DFT results

compound  symmetry  case  method  remark  result
Au₄Ca₅  P2₁/c  r2SCAN structure, axes c < a < b  HSE06 + Boltzmann transport with a constant mean free path  the same calculation in r2SCAN missed its lab check  apparent carrier density from the size of the mean Hall coefficient at 295 K 6.56 ×10²² cm⁻³; Hall mobility at 295 K per nm of mean free path 0.387 cm²/(V s)
Re2N  P63/mmc  r2SCAN structure  HSE06 + Boltzmann transport with a constant mean free path  the same calculation in r2SCAN missed its lab check  apparent carrier density from the size of the mean Hall coefficient at 295 K 3.07 ×10²² cm⁻³; Hall mobility at 295 K per nm of mean free path 1.81 cm²/(V s)
PtBaAs₂  Cmcm  r2SCAN structure, axes c < a < b  LAK + Boltzmann transport with a constant mean free path  the same calculation in r2SCAN missed its lab check; so anisotropic that a polycrystal's value can lie far from the mean  apparent carrier density from the size of the mean Hall coefficient at 295 K 2.22 ×10²² cm⁻³; Hall mobility at 295 K per nm of mean free path 1.23 cm²/(V s)
Mg₁₇Ba₂  R-3m  r2SCAN structure  PBEsol + Boltzmann transport with a constant mean free path  the same calculation in r2SCAN missed its lab check  apparent carrier density from the size of the mean Hall coefficient at 295 K 1.43 ×10²² cm⁻³; Hall mobility at 295 K per nm of mean free path 2.03 cm²/(V s)
CaLi₂  Fd-3m  r2SCAN structure  PBEsol + Boltzmann transport with a constant mean free path  the same calculation in r2SCAN missed its lab check  apparent carrier density from the size of the mean Hall coefficient at 295 K 4.36 ×10²² cm⁻³; Hall mobility at 295 K per nm of mean free path 1.28 cm²/(V s)
Hf3Ir5B2  P4/mbm  r2SCAN structure  r2SCAN + Boltzmann transport with a constant mean free path  this method missed its lab check; so anisotropic that a polycrystal's value can lie far from the mean; numerically unsure, as it hardly conducts in one direction  apparent carrier density from the size of the mean Hall coefficient at 295 K 0.115 ×10²² cm⁻³
Ga₁₀NiLa₂  I4/mmm  r2SCAN structure  PBEsol + Boltzmann transport with a constant mean free path  the same calculation in r2SCAN missed its lab check; so anisotropic that a polycrystal's value can lie far from the mean  apparent carrier density from the size of the mean Hall coefficient at 295 K 0.954 ×10²² cm⁻³; Hall mobility at 295 K per nm of mean free path 2.40 cm²/(V s)
SnLu₃C  Pm-3m  r2SCAN structure  LAK + Boltzmann transport with a constant mean free path  the same calculation in r2SCAN missed its lab check  apparent carrier density from the size of the mean Hall coefficient at 295 K 0.948 ×10²² cm⁻³; Hall mobility at 295 K per nm of mean free path 3.10 cm²/(V s)